With r2SCAN meta-GGA, we obtain for NiAgSe2 in P63/mmc, no. 194 an unscreened Drude ħω_p of 2.56 eV, a minimum principal-axis bare plasma energy ħω_p,min of 0.42 eV, a position of the lowest plasmon resonance of 17.39 eV, a total solar absorptance of an opaque surface of 57 %, a fraction of daylight transmitted by a 10-nm-thick film of 34 % and a spectral extent of optical hyperbolicity of 0.04 eV.